Simulation summary

HSE06 gives near-interface Si dangling bond (back bonds: 2 Si, 1 O) in a HfO$_2$/SiO$_2$/Si(001) stack (0.5 Å into the Si from interface 4, the lower (001) face of Si against SiO2, total charge 0, reaction: Si-H + NH3 → Si-NH2 + H2) (remark: one path at one site in one model; the products have a lower arrangement; not checked against measurements) an energy of the final state with respect to the neutral passivated site alone and a free NH$_3$ molecule of 0.35 eV.